Simulation summary

VASP (PBE+U) gives Ag(100)|MgO|NiO at +0.25% strain a Φ of 3.71 eV, an energy of ordering of 46.1 meV and a W_sep of 0.360 J m-2. VASP (PBE+U) gives Pd(100)|NiO|NiO|MgO at +2% strain a Φ of 3.24 eV, an energy of ordering of 61.1 meV and a W_sep of 0.821 J m-2. VASP (PBE+U) gives Ag(100)|ZnO|NiO|MgO at −1.2% strain a Φ of 3.32 eV, an energy of ordering of 59.4 meV and a W_sep of 0.314 J m-2. PBE+U gives Ag(100)|NiO|NiO at −0.6% strain a Φ of 3.61 eV, an energy of ordering of 59.1 meV, a film force per unit width of -1.84 N/m and a W_sep of 0.428 J m-2.